Crystal; Space group; System; Functional; Workfunction [eV]
(010) Sc5HfZn6 surface; Cmmm, No. 65; 7.0 Å thin film; WC; 3.03
(001) Mo3Pd2N surface; P4_132, No. 213; 10.2 Å thin film; TASK; 3.84